DFT results

- interstitial H atom near the interface of an Al₂O₃ layer on Ge(001), 0.5 Å into the amorphous Al2O3 from interface 2, the lower (001) face of Ge against Al2O3, bonded to 1 O at charge +1, bonded to 1 O at charge -1: HSE06 (remark: one site in one model; one charge is only metastable; the H stays a proton, with its electrons on the stack's own atoms; not converged with the cell's size; this method missed its lab check; includes rebonding) ε_vert(0→-1) − E_V(Ge) 0.46 eV, Franck-Condon shift in the final state of the 0 → -1 charge transition 1.03 eV, offset ΔQ of the potential energy minima in the configuration coordinate diagram, 0/-1 19.0 amu^½ Å
- interface-near V_Ge in pseudomorphically strained Ge on Si(001), 0.7 Å into the Ge from interface 1, at a site bonded to 2 Ge + 2 Si: HSE06 (remark: one site in one model; this method missed its lab check) ε_vert(-1→-2) − E_V(Ge) 0.33 eV, Franck-Condon shift in the final state of the -1 → -2 charge transition 0.13 eV, ε_vert(-2→-1) − E_V(Ge) 0.06 eV, Franck-Condon shift in the final state of the -2 → -1 charge transition 0.15 eV, offset ΔQ of the potential energy minima in the configuration coordinate diagram, -1/-2 3.4 amu^½ Å
- a Ge vacancy near the interface of HfO2 on Ge(001), 1.8 Å into the Ge from interface 1, the upper (001) face of Ge against HfO2, at a site bonded to 4 Ge: HSE06 (remark: one site in one model; one charge is only metastable; includes a wider rearrangement of the stack; not converged with the cell's size; this method missed its lab check; includes rebonding) ε_vert(0→+1) − E_V(Ge) -0.26 eV, Franck-Condon shift in the final state of the 0 → +1 charge transition 2.27 eV, offset ΔQ of the potential energy minima in the configuration coordinate diagram, +1/0 40.7 amu^½ Å